DFT results

According to DFT-PBEsol, orthorhombic NiW₂Fe₂ (Cmmm, orthorhombic) (remark: doubtful: the cell and its end members may not have kept one structure) has an enthalpy of mixing ΔH_mix from the Fmmm end members Fe₄Ni and W₄Ni of 36.84 meV/atom.

At the WC level, orthorhombic Ni₂WFe₇ (Amm2, orthorhombic) (remark: doubtful: it includes the strain energy of another functional's geometry) shows an enthalpy of mixing ΔH_mix from the Fmmm end members Fe₄Ni and W₄Ni of 14.90 meV/atom.